Task: estimate the Meep, on r2SCAN with the gap of HSE06 result for Ge2As2S7 (P21/c, no. 14).
Answer: WGP extinction ratio at 193 nm 35.5 dB and wire grid polarizer transmission (193 nm) 25 %

Q: What does Meep, on r2SCAN with the gap of HSE06 give for K2PdPt3S6 (R-3m)?
A: The WGP extinction ratio at 193 nm is 31.7 dB and the wire grid polarizer transmission (193 nm) is 30 %.

Task: estimate the Meep, on r2SCAN+U with the gap of HSE06 result for CrTi2V2O8 (P1).
Answer: WGP extinction ratio at 193 nm 45.0 dB and wire grid polarizer transmission (193 nm) 28 %

Task: estimate the Meep, on r2SCAN with the gap of HSE06 result for BaSrSbI (R3m, no. 160) (gap: HSE06, wavelength: 193, period: 100, width: 30, height: 150).
Answer: WGP extinction ratio at 193 nm 17.6 dB and wire grid polarizer transmission (193 nm) 27 %

Task: estimate the Meep, on r2SCAN with the gap of HSE06 result for Y2AlTeSeBr3Cl2 (C2, no. 5).
Answer: WGP extinction ratio at 193 nm 52.3 dB and wire grid polarizer transmission (193 nm) 28 %

Task: estimate the Meep, on r2SCAN with the gap of HSE06 result for CdZn2TeIBr3 (C2221, no. 20).
Answer: WGP extinction ratio at 193 nm 43.8 dB and wire grid polarizer transmission (193 nm) 27 %

Q: What does Meep, on r2SCAN with the gap of HSE06 give for Ca3MgZn6N6F2 (R3m)?
A: The WGP extinction ratio at 193 nm is 38.7 dB and the wire grid polarizer transmission (193 nm) is 26 %.

Q: What does Meep, on r2SCAN+D4 give for Cd2Te3I2Br2 (P-3m1, no. 164) (gap: own, wavelength: 193, period: 100, width: 30, height: 150)?
A: The WGP extinction ratio at 193 nm is 25.1 dB and the wire grid polarizer transmission (193 nm) is 28 %.